Task: estimate the rev-vdW-DF2 result for PbSiCSn (Pmm2) (-1% uniaxial strain along [010]).
Answer: length of lattice vector a 3.128 Å, b-axis length 3.378 Å, c lattice constant 8.521 Å, crystal density 6.749 g/cm3, mean nearest-neighbour (NN) spacing 2.215 Å and minimum distance from Si to its nearest neighbors 1.834 Å

Q: What does r2SCAN meta-GGA give for Tl2Pb2CuO6 (I4/mmm)?
A: The DOS within ~0.4 eV of E_F is 0.086 states/eV per atom.